DFT results

Si$_{2}$CGe (space group P$\bar{4}$m2), neutral Li at an interstitial site (Li$_\text{i}$), 32-atom cell, from the pure elements; PBE+D3(BJ) (remark: doubtful: it includes the strain energy of another functional's geometry); ΔE$_{f}$: 0.30 eV
Y$_{4}$Bi$_{3}$Sb (space group Pm$\bar{3}$m), neutral Bi on the Sb site (Bi$_\text{Sb}$), 32-atom cell, from the pure elements; PET-OMat-S+D3(BJ) (machine-learned potential); ΔE$_{f}$: 0.51 eV